Computed values

rev-vdW-DF2//r2SCAN+rVV10 run on initially bare cubic TaN(100), after replacing 1.3 N per nm² by 2 O each, removal of one surface atom as TaO2(g), 0.77 nm² cell (remark: not checked against measurements; a rebuilt layer, which a real surface needn't reach; an upper bound; r2SCAN+rVV10's magnetism here may be an artefact; the starting surface has a lower form) finished: energy required for removal at the least strongly held site found, any ligands being taken from the surface = 9.55 eV
rev-vdW-DF2//r2SCAN+rVV10 run on initially bare ZrN(100), after adsorbing 19.1 Cl per nm², removal of one surface atom as ZrCl4(g), 0.84 nm² cell (remark: not checked against measurements; a rebuilt layer, which a real surface needn't reach; an upper bound; its electronic state is in doubt; the slab may be too thin) finished: energy required for removal at the least strongly held site found, any ligands being taken from the surface = 7.55 eV
HSE06//r2SCAN+rVV10 run on initially clean amorphous Al2O3 after adsorption of 9.9 HBr/nm², removal of one surface atom as AlBr3(g), periodic surface cell, 1.11 nm² in area (remark: not checked against measurements; a rebuilt layer, which a real surface needn't reach; an upper bound; one patch of a glass that a learned potential made) finished: energy required for removal at the least strongly held site found, any ligands being taken from the surface = 1.02 eV
RPBE//r2SCAN+rVV10 run on initially bare Au(100), after adsorbing 11.9 F per nm², removal of one surface atom as AuF2(g), 1.34 nm² cell (remark: not checked against measurements; a rebuilt layer, which a real surface needn't reach; an upper bound) finished: energy required for removal at the least strongly held site found, any ligands being taken from the surface = 1.04 eV
rev-vdW-DF2//r2SCAN+rVV10 run on initially bare Cu(111), after adsorbing 18.2 Br per nm², removal of one surface atom as CuBr(g), 0.66 nm² cell (remark: not checked against measurements; a lower structure may exist; a rebuilt layer, which a real surface needn't reach; an upper bound; r2SCAN+rVV10's magnetism here may be an artefact) finished: energy required for removal at the least strongly held site found, any ligands being taken from the surface = 1.85 eV
RPBE//r2SCAN+rVV10 run on InP(110) + 2.0 O/nm² (adsorbed on the bare surface), removal of one surface atom as InO(g), periodic surface cell, 1.47 nm² in area (remark: not checked against measurements; a rebuilt layer, which a real surface needn't reach; an upper bound) finished: energy required for removal at the least strongly held site found, any ligands being taken from the surface = 5.86 eV
rev-vdW-DF2//r2SCAN+rVV10 run on initially clean amorphous InGaZnO4 after adsorption of 3.4 HF/nm², removal of one surface atom as GaF3(g), periodic surface cell, 1.16 nm² in area (remark: not checked against measurements; a rebuilt layer, which a real surface needn't reach; an upper bound; one patch of a glass that a learned potential made) finished: energy required for removal at the least strongly held site found, any ligands being taken from the surface = 5.83 eV
r2SCAN+rVV10 run on Ge(111), with one H on each top Ge atom, after adsorbing 0.8 HF per nm², removal of one surface atom as GeF(g), 1.25 nm² cell (remark: not checked against measurements; a rebuilt layer, which a real surface needn't reach; an upper bound) finished: energy required for removal at the least strongly held site found, any ligands being taken from the surface = 5.14 eV
r2SCAN+rVV10 run on SrO-terminated tetragonal SrTiO3(001), hydroxylated and reconstructed, with bridging OH (two Sr each) and lattice OH, plus 1.7 adsorbed HCl per nm², removal of one surface atom as H2O(g), periodic surface cell, 1.21 nm² in area (remark: not checked against measurements; a rebuilt layer, which a real surface needn't reach; an upper bound) finished: energy required for removal at the least strongly held site found, any ligands being taken from the surface = 1.02 eV
r2SCAN+rVV10 run on restructured form of adsorbate-free C54-TiSi2(001) after adsorbing 11.5 I per nm², removal of one surface atom as TiI(g), periodic surface cell, 1.57 nm² in area (remark: not checked against measurements; a rebuilt layer, which a real surface needn't reach; an upper bound) finished: energy required for removal at the least strongly held site found, any ligands being taken from the surface = 6.01 eV
r2SCAN+rVV10 run on clean CoSi2(111) (Si-Co-Si trilayer at the surface) after uptake of 12.8 Br/nm², removal of one surface atom as Co(g), periodic surface cell, 1.10 nm² in area (remark: not checked against measurements; a rebuilt layer, which a real surface needn't reach; an upper bound) finished: energy required for removal at the least strongly held site found, any ligands being taken from the surface = 6.13 eV
HSE06//r2SCAN+rVV10 run on Si(111)–OH (one OH per topmost Si) after Cl substitution at 2.6 sites per nm², removal of one surface atom as SiCl2(g), periodic surface cell, 1.15 nm² in area (remark: not checked against measurements; an upper bound) finished: energy required for removal at the least strongly held site found, any ligands being taken from the surface = 5.20 eV
rev-vdW-DF2//r2SCAN+rVV10 run on H-covered 4H-SiC(000-1) face (H:C = 1:1 in the top layer) after 12.2 H per nm² are replaced by I, removal of one surface atom as CI4(g), periodic surface cell, 0.98 nm² in area (remark: not checked against measurements; a rebuilt layer, which a real surface needn't reach; an upper bound; on the hexagonally stacked one of this polytype's two terraces) finished: energy required for removal at the least strongly held site found, any ligands being taken from the surface = 5.93 eV
r2SCAN+rVV10 run on HfN(100) + 29.4 F/nm² (adsorbed on the bare surface), removal of one surface atom as HfF(g), periodic surface cell, 0.81 nm² in area (remark: not checked against measurements; a rebuilt layer, which a real surface needn't reach; an upper bound; the slab may be too thin) finished: energy required for removal at the least strongly held site found, any ligands being taken from the surface = 13.27 eV
RPBE//r2SCAN+rVV10 run on O-covered Ir(111) at a coverage of 7.9 O atoms/nm², starting from the clean surface, removal of one surface atom as IrO2(g), periodic surface cell, 0.76 nm² in area (remark: not checked against measurements; an upper bound) finished: energy required for removal at the least strongly held site found, any ligands being taken from the surface = 3.90 eV
r2SCAN+rVV10 run on GaN(0001) surface precovered with 3/4 ML OH and 1/4 ML H2O atop Ga, with 7.6 HCl per nm² then adsorbed, removal of one surface atom as NH3(g), periodic surface cell, 1.05 nm² in area (remark: not checked against measurements; a rebuilt layer, which a real surface needn't reach; an upper bound; the polar slab has an unscreened field; the starting surface has a lower form) finished: energy required for removal at the least strongly held site found, any ligands being taken from the surface = 1.72 eV